{"formula": "MoCaKCl6", "sg": "#163", "xc": "r2SCAN+U+rVV10", "electrons per atom (filled shells, K 3p)": 6.0, "band centre from the valence band top (filled shells, K 3p) [eV]": -11.74, "electrons per atom (filled shells, Mo 4d)": 4.5, "band centre from the valence band top (filled shells, Mo 4d) [eV]": -2.42, "electrons per atom (filled shells, Cl 3p)": 5.6, "band centre from the valence band top (filled shells, Cl 3p) [eV]": -2.07}
{"formula": "Ni9Sc2La", "sg": "#166", "xc": "DFT-r2SCAN", "electrons per atom (filled shells, Ni 3d)": 8.8, "band centre from the Fermi level (filled shells, Ni 3d) [eV]": -1.96}
{"formula": "In2Au4MgBa", "sg": "#166", "xc": "DFT-r2SCAN", "electrons per atom (filled shells, In 5p)": 2.6, "band centre from the Fermi level (filled shells, In 5p) [eV]": -3.11}
{"formula": "CsS3", "sg": "#2", "xc": "r2SCAN+rVV10", "electrons per atom (filled shells, Cs 5p)": 6.0, "band centre from the valence band top (filled shells, Cs 5p) [eV]": -8.09, "electrons per atom (filled shells, S 3p)": 4.3, "band centre from the valence band top (filled shells, S 3p) [eV]": -3.29}
{"formula": "Ba2LaAg6", "sg": "P6/mmm", "xc": "DFT-r2SCAN", "electrons per atom (filled shells, Ag 4d)": 9.9, "band centre from the Fermi level (filled shells, Ag 4d) [eV]": -4.99}
{"formula": "SrAuBi", "sg": "P63/mmc", "xc": "r2SCAN+rVV10", "electrons per atom (filled shells, Au 5d)": 9.8, "band centre from the Fermi level (filled shells, Au 5d) [eV]": -4.95, "electrons per atom (filled shells, Bi 6s)": 1.8, "band centre from the Fermi level (filled shells, Bi 6s) [eV]": -11.51, "electrons per atom (filled shells, Bi 6p)": 4.4, "band centre from the Fermi level (filled shells, Bi 6p) [eV]": -2.80}
{"formula": "UY2Sr3P6", "sg": "#12", "xc": "r2SCAN+rVV10", "electrons per atom (filled shells, Y 4d)": 1.9, "electrons per atom (filled shells, U 6d)": 3.0, "electrons per atom (filled shells, U 5f)": 2.7, "band centre from the valence band top (filled shells, U 5f) [eV]": -0.59, "electrons per atom (filled shells, P 3p)": 4.2, "band centre from the valence band top (filled shells, P 3p) [eV]": -1.28}
{"formula": "C6H7ClN2O2", "sg": "#2", "xc": "r2SCAN+rVV10", "electrons per atom (filled shells, C 2p)": 2.5, "band centre from the valence band top (filled shells, C 2p) [eV]": -5.39, "electrons per atom (filled shells, H 1s)": 0.5, "band centre from the valence band top (filled shells, H 1s) [eV]": -6.77, "electrons per atom (filled shells, O 2p)": 4.6, "band centre from the valence band top (filled shells, O 2p) [eV]": -3.88}
{"formula": "Ni8BaAs4", "sg": "#87", "xc": "DFT-r2SCAN", "electrons per atom (filled shells, As 4p)": 4.0, "band centre from the Fermi level (filled shells, As 4p) [eV]": -4.74}
{"formula": "La3RuCu", "sg": "C2/m", "xc": "DFT-r2SCAN", "electrons per atom (filled shells, La 5d)": 2.3, "band centre from the Fermi level (filled shells, La 5d) [eV]": -1.64, "electrons per atom (filled shells, La 4f)": 0.2, "band centre from the Fermi level (filled shells, La 4f) [eV]": -1.57, "electrons per atom (filled shells, Ru 4d)": 7.3, "band centre from the Fermi level (filled shells, Ru 4d) [eV]": -2.02}
{"formula": "SnNaAsSe3", "sg": "#11", "xc": "r2SCAN+rVV10", "electrons per atom (filled shells, Se 4p)": 4.6, "band centre from the valence band top (filled shells, Se 4p) [eV]": -2.99}
{"formula": "Fe2CaGe3", "sg": "#63", "xc": "DFT-r2SCAN", "electrons per atom (filled shells, Fe 3d)": 6.9, "band centre from the Fermi level (filled shells, Fe 3d) [eV]": -2.63, "electrons per atom (filled shells, Ge 4s)": 1.5, "band centre from the Fermi level (filled shells, Ge 4s) [eV]": -9.39, "electrons per atom (filled shells, Ge 4p)": 3.1, "band centre from the Fermi level (filled shells, Ge 4p) [eV]": -3.95}
{"formula": "Sn4InRh3Ba2", "sg": "#115", "xc": "DFT-r2SCAN", "electrons per atom (filled shells, In 5p)": 2.3, "band centre from the Fermi level (filled shells, In 5p) [eV]": -3.52, "electrons per atom (filled shells, Sn 5s)": 1.4, "band centre from the Fermi level (filled shells, Sn 5s) [eV]": -7.47, "electrons per atom (filled shells, Sn 5p)": 2.8, "band centre from the Fermi level (filled shells, Sn 5p) [eV]": -2.68}
{"formula": "Sr2ZrSe4", "sg": "Pbam", "xc": "r2SCAN+rVV10", "electrons per atom (filled shells, Zr 4d)": 2.5, "electrons per atom (filled shells, Se 4p)": 5.0, "band centre from the valence band top (filled shells, Se 4p) [eV]": -2.06}
{"formula": "Sc2ZrZn2", "sg": "Cmcm", "xc": "DFT-r2SCAN", "electrons per atom (filled shells, Sc 3d)": 2.1, "band centre from the Fermi level (filled shells, Sc 3d) [eV]": -1.29, "electrons per atom (filled shells, Zr 4d)": 3.4, "band centre from the Fermi level (filled shells, Zr 4d) [eV]": -1.40, "electrons per atom (filled shells, Zn 3d)": 9.9, "band centre from the Fermi level (filled shells, Zn 3d) [eV]": -7.21}
{"formula": "Ta2Cs3OCl10", "sg": "#139", "xc": "r2SCAN+rVV10", "electrons per atom (filled shells, Cl 3p)": 5.5, "band centre from the valence band top (filled shells, Cl 3p) [eV]": -4.46}
{"formula": "CdPb2BaBr8", "sg": "#10", "xc": "r2SCAN+rVV10", "electrons per atom (filled shells, Ba 5p)": 6.0, "band centre from the valence band top (filled shells, Ba 5p) [eV]": -11.68, "electrons per atom (filled shells, Pb 6s)": 2.0, "band centre from the valence band top (filled shells, Pb 6s) [eV]": -6.45, "electrons per atom (filled shells, Pb 6p)": 1.3, "electrons per atom (filled shells, Cd 4d)": 10}
{"formula": "PdIrRh6", "sg": "#123", "xc": "DFT-r2SCAN", "electrons per atom (filled shells, Rh 4d)": 8.1, "band centre from the Fermi level (filled shells, Rh 4d) [eV]": -3.05, "electrons per atom (filled shells, Ir 5d)": 7.7, "band centre from the Fermi level (filled shells, Ir 5d) [eV]": -3.81, "electrons per atom (filled shells, Pd 4d)": 9.1, "band centre from the Fermi level (filled shells, Pd 4d) [eV]": -3.45}
{"formula": "In4ScSrO8", "sg": "#160", "xc": "DFT-r2SCAN", "electrons per atom (filled shells, Sc 3d)": 1.1, "band centre from the Fermi level (filled shells, Sc 3d) [eV]": -5.48, "electrons per atom (filled shells, In 5s)": 0.7, "band centre from the Fermi level (filled shells, In 5s) [eV]": -6.99, "electrons per atom (filled shells, In 5p)": 0.7, "band centre from the Fermi level (filled shells, In 5p) [eV]": -5.75}
{"formula": "Mo2BaRb2O8", "sg": "#166", "xc": "DFT-r2SCAN", "electrons per atom (filled shells, Rb 4p)": 6.0, "band centre from the valence band top (filled shells, Rb 4p) [eV]": -7.87, "electrons per atom (filled shells, Ba 5p)": 6.0, "band centre from the valence band top (filled shells, Ba 5p) [eV]": -9.86, "electrons per atom (filled shells, Mo 4d)": 3.5, "band centre from the valence band top (filled shells, Mo 4d) [eV]": -3.00}
{"formula": "Bi2Ba7AsO2", "sg": "#139", "xc": "r2SCAN+rVV10", "electrons per atom (filled shells, Ba 5p)": 5.9, "band centre from the Fermi level (filled shells, Ba 5p) [eV]": -14.77, "electrons per atom (filled shells, Bi 6s)": 1.8, "band centre from the Fermi level (filled shells, Bi 6s) [eV]": -10.76, "electrons per atom (filled shells, Bi 6p)": 4.8, "band centre from the Fermi level (filled shells, Bi 6p) [eV]": -2.26}
{"formula": "SrBa3Sb2O9", "sg": "#164", "xc": "DFT-r2SCAN", "electrons per atom (filled shells, O 2p)": 5.2, "band centre from the valence band top (filled shells, O 2p) [eV]": -1.70}
{"formula": "Sn2MnRa3O9", "sg": "#164", "xc": "r2SCAN+U", "electrons per atom (filled shells, Mn 3d)": 4.8, "band centre from the valence band top (filled shells, Mn 3d) [eV]": -3.78, "electrons per atom (filled shells, Sn 5s)": 0.6, "band centre from the valence band top (filled shells, Sn 5s) [eV]": -6.72, "electrons per atom (filled shells, Sn 5p)": 0.9, "band centre from the valence band top (filled shells, Sn 5p) [eV]": -4.11}
{"formula": "ZnBaGe", "sg": "#187", "xc": "DFT-r2SCAN", "electrons per atom (filled shells, Ge 4p)": 4.2, "band centre from the Fermi level (filled shells, Ge 4p) [eV]": -1.93}
{"formula": "Cu3Zn3Te2O12", "sg": "I213", "xc": "r2SCAN+U", "electrons per atom (filled shells, Te 5p)": 1.2, "band centre from the valence band top (filled shells, Te 5p) [eV]": -5.94, "electrons per atom (filled shells, O 2p)": 5.2, "band centre from the valence band top (filled shells, O 2p) [eV]": -3.11}
{"formula": "AgScTe2", "sg": "P-4m2", "xc": "r2SCAN+rVV10", "electrons per atom (filled shells, Ag 4d)": 9.8, "band centre from the valence band top (filled shells, Ag 4d) [eV]": -3.95, "electrons per atom (filled shells, Sc 3d)": 1.7, "band centre from the valence band top (filled shells, Sc 3d) [eV]": -1.51, "electrons per atom (filled shells, Te 5s)": 1.8, "band centre from the valence band top (filled shells, Te 5s) [eV]": -10.43}
{"formula": "ZrLa2O5", "sg": "#62", "xc": "DFT-r2SCAN", "electrons per atom (filled shells, La 5d)": 1.1, "band centre from the valence band top (filled shells, La 5d) [eV]": -1.95, "electrons per atom (filled shells, La 4f)": 0.2, "band centre from the valence band top (filled shells, La 4f) [eV]": -0.93, "electrons per atom (filled shells, Zr 4d)": 1.8, "band centre from the valence band top (filled shells, Zr 4d) [eV]": -2.65}
{"formula": "AuCu2F6", "sg": "#15", "xc": "r2SCAN+U", "electrons per atom (filled shells, Cu 3d)": 9.1, "band centre from the valence band top (filled shells, Cu 3d) [eV]": -4.19, "electrons per atom (filled shells, Au 5d)": 9.1, "band centre from the valence band top (filled shells, Au 5d) [eV]": -2.74, "electrons per atom (filled shells, F 2p)": 5.7, "band centre from the valence band top (filled shells, F 2p) [eV]": -4.49}
{"formula": "BiCa4S2", "sg": "#63", "xc": "r2SCAN+rVV10", "electrons per atom (filled shells, Bi 6s)": 1.8, "band centre from the valence band top (filled shells, Bi 6s) [eV]": -10.53, "electrons per atom (filled shells, Bi 6p)": 4.9, "band centre from the valence band top (filled shells, Bi 6p) [eV]": -1.96, "electrons per atom (filled shells, S 3p)": 5.4, "band centre from the valence band top (filled shells, S 3p) [eV]": -4.18}
{"formula": "Zr3N2S", "sg": "#194", "xc": "DFT-r2SCAN", "electrons per atom (filled shells, Zr 4d)": 2.6, "band centre from the Fermi level (filled shells, Zr 4d) [eV]": -3.66, "electrons per atom (filled shells, N 2p)": 4.1, "band centre from the Fermi level (filled shells, N 2p) [eV]": -5.22, "electrons per atom (filled shells, S 3p)": 4.5, "band centre from the Fermi level (filled shells, S 3p) [eV]": -5.41}
{"formula": "HfU2K2Se6", "sg": "#12", "xc": "r2SCAN+rVV10", "electrons per atom (filled shells, Se 4p)": 4.6, "band centre from the Fermi level (filled shells, Se 4p) [eV]": -3.58}
{"formula": "Ba2Br3Cl", "sg": "#115", "xc": "r2SCAN+rVV10", "electrons per atom (filled shells, Ba 5p)": 6.0, "band centre from the valence band top (filled shells, Ba 5p) [eV]": -11.06, "electrons per atom (filled shells, Br 4p)": 5.8, "band centre from the valence band top (filled shells, Br 4p) [eV]": -1.10, "electrons per atom (filled shells, Cl 3p)": 5.8, "band centre from the valence band top (filled shells, Cl 3p) [eV]": -1.43}